DFT results

crystal, symmetry, case, method, lattice constant a [Å], lattice constant c [Å], density [g/cm³], mean distance to the nearest neighbour [Å], shortest distance from Ga to its first shell of neighbours [Å], longest distance from Ga to its first shell of neighbours [Å]
Ga3BP4, R3m, at 5 GPa, DFT (PBEsol), 3.626, 36.02, 4.176, 2.172, 2.266, 2.311